{"compound": "calcium monoaluminate", "space_group": "#11", "system": "H_{O} (site 3 of 4), 12.5% H substitution", "method": "vdW-DF-cx", "cell spin magnetic moment [μB]": 1, "maximum atom-resolved spin moment [μB]": 0.354}
{"compound": "La2W2O9", "space_group": "#2", "system": "Sr_{La} (site 2 of 2), 1 of 4 replaced", "method": "r2SCAN+D3(BJ)", "cell spin magnetic moment [μB]": 1, "maximum atom-resolved spin moment [μB]": 0.506}
{"compound": "CaLa2O4", "space_group": "#227", "system": "Cl_{O}, 1 of 16 replaced", "method": "r²SCAN", "cell spin magnetic moment [μB]": 1, "maximum atom-resolved spin moment [μB]": 0.097}
{"compound": "In3Al4P6As", "space_group": "Cm", "system": "neutral In vacancy (site 2 of 3), 42-atom cell", "method": "r2SCAN+D4", "remark": "doubtful: the moment doesn't fit the electron count, so bands are partly filled on this k-mesh", "cell spin magnetic moment [μB]": 2, "maximum atom-resolved spin moment [μB]": 0.450}
{"compound": "SrAgCrSe3", "space_group": "P21/m", "system": "neutral Se-on-Ag antisite, 24-atom cell", "method": "r²SCAN", "remark": "doubtful: the moment doesn't fit the electron count, so bands are partly filled on this k-mesh", "cell spin magnetic moment [μB]": 12.33, "maximum atom-resolved spin moment [μB]": 3.213}
{"compound": "corundum-type gallium sesquioxide", "system": "W_{Ga}, 1 of 16 replaced", "method": "r2SCAN+rVV10", "cell spin magnetic moment [μB]": 2.926, "maximum atom-resolved spin moment [μB]": 2.220}
{"compound": "La2TaNbO8", "space_group": "C2", "system": "As substituting for O (site 1 of 4), 1 in 16", "method": "GGA-PBEsol", "cell spin magnetic moment [μB]": 1, "maximum atom-resolved spin moment [μB]": 0.331}
{"compound": "Ga2Te5", "space_group": "I4/m", "system": "W substituting for Te (4-fold site), 1 in 20", "method": "r2SCAN+rVV10", "cell spin magnetic moment [μB]": 4, "maximum atom-resolved spin moment [μB]": 2.900}